Simulation summary

r2SCAN+rVV10 gives a free-standing (001) film of 7 cation layers cut from tetragonal (P42/nmc) HfO2 (indexed on a 3.6 × 3.6 × 5.2 Å cell, bare) (remark: not checked against measurements) an effective CN in cation plane 1, numbered from the surface inward and averaged over both faces of 4.6, an effective CN in cation plane 2, numbered from the surface inward and averaged over both faces of 5.9, an effective CN in cation plane 3, numbered from the surface inward and averaged over both faces of 6.4 and an effective CN in cation plane 4, numbered from the surface inward and averaged over both faces of 6.5.
r2SCAN+rVV10 gives a substrate-free Hf0.5Zr0.5O2 film with a thickness of 8 cation layers, cut parallel to the (111) plane of the polar Pca21 crystal (spontaneous polarization along c, Hf/Zr/Hf/Zr plane sequence, bare slab) (remark: not checked against measurements) an effective co-ordination number of cation layer 1, counting inwards from the face with positive bound polarisation charge of 5.6, an effective co-ordination number of cation layer 2, counting inwards from the face with positive bound polarisation charge of 6.6, an effective co-ordination number of cation layer 3, counting inwards from the face with positive bound polarisation charge of 6.6, an effective co-ordination number of cation layer 4, counting inwards from the face with positive bound polarisation charge of 6.6, an effective co-ordination number of cation layer 5, counting inwards from the face with positive bound polarisation charge of 6.6 and an effective co-ordination number of cation layer 6, counting inwards from the face with positive bound polarisation charge of 6.6.
r2SCAN+rVV10 gives a substrate-free ZrO2 film with a thickness of 6 cation layers, cut parallel to the (001) plane of the polar Pca21 crystal (c as the polar axis, biaxial strain of -1.5%, no adsorbates, positive and negative faces defined by the unrelaxed slab's polarization) (remark: not checked against measurements; the film left that phase as it relaxed, and what it became depends on the search) an effective co-ordination number of cation layer 1, counting inwards from the face with positive bound polarisation charge of 4.6, an effective co-ordination number of cation layer 2, counting inwards from the face with positive bound polarisation charge of 5.7, an effective co-ordination number of cation layer 3, counting inwards from the face with positive bound polarisation charge of 6.1, an effective co-ordination number of cation layer 4, counting inwards from the face with positive bound polarisation charge of 6.1, an effective co-ordination number of cation layer 5, counting inwards from the face with positive bound polarisation charge of 5.7 and an effective co-ordination number of cation layer 6, counting inwards from the face with positive bound polarisation charge of 4.6.